Simulation summary

formula & symmetry & system & observed & method & result \\
\hline
Ag2HfVO5 & P-1 & - & - & r²SCAN+U & mass per unit volume 5.90 g/cm^3; decomposition energy (negative if stable) 61 meV atom⁻¹; electronic density of states at the Fermi level N(E$_{F}$) 0.03 per eV per atom \\
Li$_{3}$Be$_{2}$(PO$_{4}$)F$_{4}$ & P$\bar{4}$, #81 & - & - & r2SCAN meta-GGA & elastic shear modulus 34 GPa; modulus of elasticity in tension 86 GPa \\
Rb2GeF6 & Fdd2 & - & - & a fit to the RPA's screening (on r²SCAN's bands) & screening wave vector 1.38 Å⁻¹ \\
Fe$_{6}$CoPt & P4/mmm, #123 & - & - & r2SCAN meta-GGA & maximum local magnetic moment 3.04 μB; μ_0M_s 2.29 T; magnitude of the spin polarization at the Fermi level 33 %; min(E$_{non}$-FM) − E$_{FM}$ 200 meV per magnetic atom \\
NiNb2N4 & P2/c & - & - & r2SCAN meta-GGA & computed direct band gap 0.77 eV \\
BaCaB$_{4}$C$_{4}$ & P4/mbm, #127 & - & - & r2SCAN meta-GGA & mass per unit volume 3.73 g/cm^3; decomposition energy (negative if stable) 28 meV atom⁻¹; E$_{coh}$ 6.29 eV per atom; electronic density of states at the Fermi level N(E$_{F}$) 0.11 per eV per atom \\
delafossite YCuO2 & R-3m & - & - & derived from the RPA on formation and cohesion (on r²SCAN's orbitals) & formation energy per oxygen atom in the random phase approximation -5.31 eV \\
Ti$_{4}$VNi$_{2}$Cu & P4/mmm, #123 & - & - & r2SCAN meta-GGA & cell volume per atom 14.1 Å³/atom \\
Ir2WTe6 & P-1 & - & - & r²SCAN+rVV10 & computed direct band gap 0.20 eV \\
YFeSc$_{2}$O$_{6}$ & Pc, #7 & - & - & r²SCAN+U & cell volume per atom 11.5 Å³/atom \\
orthorhombic lanthanum copper oxide & - & - & bulk modulus 113 GPa (single crystal, 297 K, from the measured stiffnesses, resonant ultrasound) & r²SCAN+U & K$_{0}$ 134 GPa \\
KCo$_{2}$Te$_{2}$ & Cmcm, #63 & (111) slab & - & r2SCAN meta-GGA & E$_{surf}$ 0.21 J m⁻² \\
AgAlTi$_{2}$O$_{6}$ & Pm, #6 & - & - & r2SCAN meta-GGA & mass per unit volume 4.95 g/cm^3; decomposition energy (negative if stable) 51 meV atom⁻¹; E$_{coh}$ 6.11 eV per atom; electronic density of states at the Fermi level N(E$_{F}$) 0.08 per eV per atom \\
K$_{3}$LiMg$_{2}$Mn$_{2}$Zn$_{7}$P$_{8}$Te & Cm, #8 & - & - & r2SCAN meta-GGA & net magnetization 0.00 μ_B/atom \\
ferric fluoride & P222$_{1}$, #17 & - & FeF3 (trigonal, R-3c): formation enthalpy -1042 kJ/mol & r²SCAN+U & E$_{form}$ -2.51 eV per atom \\
Nb$_{2}$Tc & I4/mmm, #139 & (213) slab & - & r2SCAN meta-GGA & E$_{surf}$ 2.95 J m⁻² \\
CaCuP$_{4}$O$_{12}$ & C2/c, #15 & - & - & r2SCAN meta-GGA & K$_{0}$ 39 GPa \\
Ba$_{2}$SrSc$_{2}$O$_{6}$ & I4/mmm, #139 & - & - & G0W0 with the Bethe-Salpeter equation (from r²SCAN) & computed optical gap E$_{opt}$ from G_0W_0 plus the Bethe-Salpeter equation 3.95 eV; G0W0-BSE energy of the first direct exciton 3.95 eV; computed excitonic binding energy entering the optical bandgap 0.61 eV \\
Ag$_{2}$InAs & P6$_{3}$/mmc, #194 & - & - & r²SCAN+rVV10 & net magnetization 0.00 μ_B/atom \\
YScHfSe5 & Fddd & - & - & r²SCAN+rVV10 & mass per unit volume 5.57 g/cm^3; decomposition energy (negative if stable) 25 meV atom⁻¹; E$_{coh}$ 5.45 eV per atom \\
NaPdZn & Pnma, #62 & - & - & r2SCAN meta-GGA & net magnetization 0.00 μ_B/atom \\
BaFe$_{2}$S$_{4}$ & P4/nbm, #125 & (100) slab & - & r2SCAN meta-GGA & ionization energy 5.71 eV \\
SrCoP & I4$_{1}$md, #109 & - & - & r2SCAN meta-GGA & net magnetization 0.00 μ_B/atom \\
VMo$_{2}$GaB$_{4}$ & Pmmm, #47 & - & - & r2SCAN meta-GGA & net magnetization 0.00 μ_B/atom \\
Cu$_{2}$OsTaO$_{6}$ & R$\bar{3}$, #148 & - & - & r²SCAN+U & min(E$_{non}$-FM) − E$_{FM}$ -104 meV per magnetic atom \\
AgInPo$_{2}$ & I$\bar{4}$2d, #122 & - & - & r²SCAN+rVV10 & mass per unit volume 7.26 g/cm^3; decomposition energy (negative if stable) 42 meV atom⁻¹; E$_{coh}$ 2.81 eV per atom; electronic density of states at the Fermi level N(E$_{F}$) 0.00 per eV per atom \\
V$_{2}$Os$_{2}$H$_{3}$ & Pbam, #55 & (021) slab & - & r2SCAN meta-GGA & E$_{surf}$ 1.80 J m⁻² \\
BC$_{8}$N & Cc, #9 & - & - & r2SCAN meta-GGA & cell volume per atom 9.2 Å³/atom \\
NiPtGeO$_{5}$ & P$\bar{1}$, #2 & - & - & r²SCAN+U & maximum local magnetic moment 1.69 μB; μ_0M_s 0.00 T; min(E$_{non}$-FM) − E$_{FM}$ -22 meV per magnetic atom \\
Rb$_{5}$Zr$_{4}$F$_{21}$ & P2$_{1}$, #4 & - & - & r²SCAN+rVV10 & K$_{0}$ 33 GPa \\
Na$_{2}$FeI$_{4}$ & Amm2, #38 & - & - & r²SCAN+U+rVV10 & E$_{form}$ -0.93 eV per atom \\
Lu$_{2}$NiIn$_{2}$Sn$_{4}$ & Cmmm, #65 & (041) slab, no spin & - & r2SCAN meta-GGA & E$_{surf}$ 0.94 J m⁻² \\